Computed values

optB88-vdW//rev-vdW-DF2 gives the reaction NiCp2(g) + 3 Al(N(CH3)2)3(g) → NiAl3(s) + 9 CH3NCH2(g) + 5 C2H2(g) + 9/2 H2(g) (remark: this method missed its lab check, putting depositions too far uphill) an electronic energy change of the reaction, ΔE of 21.11 eV, a free energy change of the reaction at 200 °C, 1 bar of each gas of 8.38 eV, a free energy change of the reaction at 300 °C, 1 bar of each gas of 6.14 eV and a free energy change of the reaction at 400 °C, 1 bar of each gas of 3.88 eV.
LAK on r2SCAN geometries gives an O atom (bonded to 1 In and 3 Zn; 3.42 Å from the defect) at interstitial H (charge -1; as a hydroxyl; nearest metals In at 2.5 Å, Zn at 2.5 Å, Zn at 2.6 Å, Zn at 2.6 Å and Zn at 2.7 Å) in amorphous In-Zn mixed oxide with a molar In-to-Zn ratio of 1:3 (remark: such values missed their lab check; a learned potential made the glass; it may ionize in a larger cell; metals trap two of the electrons, and in HSE06 such forms are almost never as stable as charge +1; includes a lasting rearrangement of the glass; the sign means little, as η is near 1) an electric quadrupole coupling constant C_Q of the O-17 nucleus of -2.58 MHz.
RPBE//r2SCAN+rVV10 gives initially bare ZrN(100), after adsorbing 7.2 S per nm² (0.84 nm² cell) (remark: a rebuilt layer, which a real surface needn't reach; the slab may be too thin) a φ of 5.15 eV and a ΔWF vs. unmodified surface of 3.03 eV.
RPBE//r2SCAN+rVV10 gives the reaction C3H7* → H* + C3H6(g) (β-hydride elimination; the group's β H atom goes to a surface Ge atom that is two bonds from its site) at the two atoms of one dimer (Ge-C3H7 and Ge-H) on otherwise bare Ge(001)-(2×1) (2.56 nm² cell) (remark: not checked against measurements) an Ea of 1.57 eV, a backward barrier from the adsorbed products of 0.44 eV and a ΔE‡_overall, largest rise from any state to a subsequent one, desorption step included of 1.57 eV.
r2SCAN meta-GGA predicts that Sc incorporated on the Si sublattice (Sc(Si)) in RhSi (rhodium silicide) in Pnma, orthorhombic (rich limits set by the pure elements or spontaneous vacancies, ignoring other compounds) (remark: not checked against measurements) has a solution energy of Sc under Rh-rich conditions, relative to bulk Sc of -0.84 eV and a solution energy of Sc under Si-rich conditions, relative to bulk Sc of 0.86 eV.
RPBE on r2SCAN geometries predicts that Mn on Pt's site in PtAl2 in Fm-3m (rich limits set by the pure elements or spontaneous vacancies, ignoring other compounds) (remark: not checked against measurements) has a solution energy of Mn under Pt-rich conditions, relative to bulk Mn of 3.12 eV and a solution energy of Mn under Al-rich conditions, relative to bulk Mn of 0.48 eV.
rev-vdW-DF2 gives the reaction RuH2(PF3)4* → RuH2(PF3)3* + PF3* on Al-terminated RuAl(100) precovered with 14.9 Al per nm² (1.61 nm² cell) (remark: the layer is metastable) a dTS(Ru-P), breaking bond of 2.71 Å, a rigid-slab imaginary frequency at the first-order saddle point, given as a positive number of 130 1/cm, a Bader charge on the adsorbate in the transition state (net) of -0.89 e and a ZPE correction to the forward barrier of -0.09 eV.
HSE06 hybrid DFT gives C on O's site next to Ga on Al's site in alpha-Al2O3 in R-3c (in its lowest form at each charge) (remark: the supercell may bias an open shell's anisotropy; not checked against measurements) a formation energy relative to the unstrained crystal at -1.5% hydrostatic volume strain, defect charge 0 of 201 meV, a formation energy relative to the unstrained crystal at +1.5% hydrostatic volume strain, defect charge 0 of -197 meV, a change in defect formation energy at -2% biaxial strain in the (001) plane for charge state 0 of 332 meV, a change in defect formation energy at +2% biaxial strain in the (001) plane for charge state 0 of -361 meV, a strain-induced shift in formation energy for the lowest-energy defect orientation, uniaxial stress along [100], -1% strain, q = 0 of 40 meV and a strain-induced shift in formation energy for the lowest-energy defect orientation, uniaxial stress along [100], +1% strain, q = 0 of -80 meV.
r2SCAN on PBEsol geometries gives a random distribution of W on the Rh sublattice of Rh in Fm-3m, cubic (2.9 per 100 lattice sites) an approximate percentage of the projected density of states at EF on Rh atoms of 99 % and an approximate percentage of the projected density of states at EF on W atoms of 1 %.
r2SCAN meta-GGA predicts that near-interface N vacancy in SiO2/GaN(1-100) (0.5 Å into the GaN from interface 1) (remark: one site in one model; one charge is only metastable; the same calculation in HSE06 missed its lab check) has a -1/-2 trap level above the GaN valence band edge of 3.48 eV.
r2SCAN meta-GGA predicts that an H atom (neighbours Ga at 1.56 Å (which has 2 O), Ga at 1.96 Å (4 O); nearest O at 2.30 and 2.50 Å) at an O vacancy with one H 2.5 Å away (charge 0; as H on metal; the missing O was bonded to 1 Ga and 2 Zn; the metals nearest to the vacant site are Ga at 1.6 Å, Zn at 1.7 Å, Zn at 2.3 Å, Ga at 3.2 Å and Ga at 3.4 Å) in amorphous Ga-Zn oxide (Ga:Zn = 1:1) (remark: a learned potential made the glass; this form is never the stable one in HSE06) has a Ns↑ − Ns↓ in the atom's PAW sphere of 0.041 electrons.
HSE06 hybrid DFT gives substitutional Pt (Pt(C)) in C in Fd-3m, cubic (net spin 3 μB at charge -1 and 2 μB at charge -2) (remark: such energies were too low in their lab check) a vertical optical transition energy for electron ionization at q = -2 of 0.25 eV and a vertical emission energy for radiative capture of a hole by the defect in charge state -2 of 5.04 eV.
ωB97M-V/SMD//B3LYP-D4 predicts that the aqueous cleavage of the Hf-O bond of Hf(OH)3-OHf(OH)3 (a cluster model of HfO2) by H2PO4⁻ (3 further explicit waters, etchant at 1 mol/L, a path on which the metal first binds the new group) (remark: this method missed its lab check; the metal has fewer neighbors than in many solids, so may react far more easily than its film; the metal may hold too few waters; ωB97M-V's barriers on metals are below measured ones; forms with a further bridge, which can be much lower, were left out) has a ΔΔG‡_solv (continuum model, 25 °C) of -70.9 kJ/mol, a ΔZPE‡ at 25 °C of -4.9 kJ/mol, a thermal enthalpy term in the activation free energy at 25 °C of 0.7 kJ/mol and an entropic component of the activation free energy (−TΔS, 25 °C) of -4.4 kJ/mol.
optB86b-vdW on r2SCAN geometries gives Au diffusion by exchange with a vacancy in TiSi2 (titanium silicide) in Cmcm, orthorhombic (on Si's site, paired with a vacancy of Si, axes a < c < b, rich limits set by the pure elements or spontaneous vacancies, ignoring other compounds) (remark: the same calculation in r2SCAN missed its lab check; diffusion in real samples may be far faster) a Q with thermal equilibrium vacancies (Ti-rich limit) of 1.10 eV and a Q with thermal equilibrium vacancies (Si-rich limit) of 1.95 eV.
r2SCAN on r2SCAN+rVV10 geometries predicts that intact adsorbed SiH3(NiPr2) on hydroxyl-covered monoclinic ZrO2(-111) with a bridging OH density of 4.5 × 10¹⁴ cm⁻² (coverage 0.75 per nm²) (remark: a bond of the surface opens) has a vacuum-level shift upon adsorption (vs. the adsorbate-free surface) of 0.06 eV.
ωB97M-V/SMD//B3LYP-D4 with no outer waters predicts that [Au(C2H7NO)(OH)] in water (linear, singlet, ligand bound by 1 amine N, protonated at alcohol O; ligand, in any protonation state: ethanolamine) has a Wiberg bond order of the Au–N(amine) bond of 0.39 and an Au-OH bond order (Wiberg) of 0.43.
ωB97M-V/SMD//B3LYP-D4 gives Si–As bond rupture of SiF3–AsH2, a Si:As cluster model, by water-solvated OH⁻ (3 further explicit waters, etchant at 1 mol/L, associative path) (remark: this method missed its lab check; no saddle was found, so a constrained structure stands in for it) an electronic energy of the first transition state (Si–O bond formation with hydrogen transfer) with respect to the isolated reactants of -18.8 kJ/mol.
r2SCAN+rVV10 predicts that t-KNbO3(001) (space group P4mm) between VN(001) electrodes in short circuit (17 cation planes thick, ending in KO, rock-salt VN strained to fit the film, started as one domain, polarity named as it started, planes counted from the interface that the polarization points away from) (remark: not checked against measurements; the film split into two opposed domains, so its polarization and field are only means) has a N(EF) in cation plane 13 of 0.0091 per eV per cation, a N(EF) in cation plane 14 of 0.63 per eV per cation, a N(EF) in cation plane 15 of 0.0049 per eV per cation, a N(EF) in cation plane 16 of 0.31 per eV per cation and a N(EF) in cation plane 17 of 0.026 per eV per cation.
r2SCAN on PBEsol geometries gives randomly placed I atoms on Mo sites in Mo in Im-3m (6.0 per 100 lattice sites) an approximate percentage of the projected density of states at EF on Mo atoms of 98 % and an approximate percentage of the projected density of states at EF on I atoms of 2 %.
HSE06 hybrid DFT predicts that Se on O's site in monoclinic HfO2 in P21/c (charge -1, spin 1/2, on the O site with 3 Hf at a mean 2.08 Å, about C1 symmetry, nucleus: Hf with 6 O at 2.13 to 2.25 Å and 1 Se at 2.47 Å, with the most spin) (remark: hardly checked against measurements for such a metal; the orbital term is left out, and may be large; the isotropic part lacks core polarization) has a smallest-magnitude principal value of the ¹⁷⁷Hf hyperfine tensor of -14.1 MHz, a hafnium-177 hyperfine interaction tensor eigenvalue with the middle absolute value of -26.0 MHz and a ¹⁷⁷Hf A-tensor eigenvalue of largest magnitude of -39.8 MHz.
rev-vdW-DF2 predicts that the band of the bend of OH bonded to Si (mixed with the Si-O stretch of OH bonded to Si; one mode per cell) at the reacting site before the step O-MoCl4* + N2H4 → O-MoCl3(NHNH2)* + HCl (earlier: MoCl5 binds at O-H and loses Cl as HCl) on α-cristobalite SiO2(101) slab bearing 4.9 single silanols (≡Si-OH) per square nanometer of surface (1.6 nm² cell) (remark: not checked against measurements) has an IR intensity per cell from the dynamic dipole normal to the surface of 1.8 km/mol.
r2SCAN meta-GGA predicts that the 17 O atoms (those within 4 Å of the defect) at an O vacancy with one H 2.9 Å away (charge -1; as H on metal; the missing O was bonded to 3 Ga; the metals nearest to the vacant site are Ga at 1.3 Å, Ga at 1.6 Å, Ga at 2.6 Å, Ga at 3.5 Å and Ga at 3.5 Å) in amorphous Ga2O3 (a-Ga2O3) (remark: not checked against measurements; a learned potential made the glass; metals trap two of the electrons; without the cell's charged background, about 0.2 eV higher per unit of positive charge) has an average initial-state O 1s core-level binding energy shift relative to the same atoms in the defect-free structure of -0.26 eV.
DFT (PBEsol) gives P substituting for Al at the coincidence interface of IrAl(110) with O-terminated α-quartz SiO2(0001) (one solute atom per 1.27 nm², matched at 10:6 surface cells, rotated by 0°, SiO2 strained by 1.4% and -0.6%) (remark: the same calculation in r2SCAN missed its lab check; an idealized interface, with no sites tried inside the SiO2; the partner has distorted; the conductor would break within itself first; the fracture surfaces are metastable; the bare oxygen-rich face may have a lower form) a Rice-Wang embrittlement energy per solute atom, signed negative for embrittlers and positive for cohesion enhancers, solute ending up on the IrAl fracture surface of -1.52 eV.
HSE06 hybrid DFT predicts that a near-interface Si vacancy, SiO2 on relaxed (001) Si0.25Ge0.75 (1.0 Å into the Si0.25Ge0.75 from interface 1, at a site bonded to 1 Ge + 1 O + 2 Si) (remark: one site in one model; includes a wider rearrangement of the stack; not converged with the cell's size; this method missed its lab check) has a -1/-2 trap level above the Si0.25Ge0.75 valence band edge of 0.63 eV, an EC − Et (-1/-2, Si0.25Ge0.75) of 0.21 eV, a trap energy ET − EV for the -1/-2 transition, with respect to the a-SiO2 valence band of 4.98 eV and a thermodynamic transition level (-1/-2), energy below the conduction band minimum of amorphous SiO2 of 2.49 eV.